Calculated properties

crystal  space group  system  functional  result
Zr2AgAl3  R-3m, no. 166  -  HSE06  mean atomic volume 17.8 A^3/atom
KLi2F3  Immm  -  r2SCAN  lowest optical-branch frequency at the BZ center (negative for an imaginary mode) 134.8 cm⁻¹
Sc5FeTe6  P-31m, no. 162  -  PET-OMat-S (machine-learned potential)  lowest optical-branch frequency at the BZ center (negative for an imaginary mode) -63.06 cm⁻¹
MgFeNi2C  P4/mmm  -1.5% uniaxial strain along [100], other dimensions held  LDA  DOS within ~0.2 eV of EF 0.580 states/eV per atom; maximum local spin moment 0.000 Bohr magnetons